First-principles data

Formula; Space group; System; Theory; Mean ε_trans [%]
Cu2Sb-type manganese aluminum germanide; -; +2% uniaxial strain along [001]; DFT (r2SCAN); -0.448
CHfInSc2; P4/mmm; +1% uniaxial strain along [110]; DFT (r2SCAN); -0.174